{"compound": "wurtzite MgTe", "space_group": "P63mc", "system": "(11-20) surface, 16.0 Å film", "method": "PW91", "ionization potential [eV]": 5.86}
{"compound": "LiSi2N3", "system": "(110) film, about 9 Å thick (on the ordered crystal's own axes), with Na for the outermost Li", "method": "DFT-PBE", "ionization potential [eV]": 4.25}
{"compound": "Cd2In2O5", "space_group": "P-3m1", "system": "sheet, 1 layer", "method": "HSE06@PBE", "ionization potential [eV]": 8.87}
{"compound": "PbBr2", "space_group": "R-3m", "system": "sheet, 3 layers", "method": "r²SCAN+rVV10", "ionization potential [eV]": 7.22}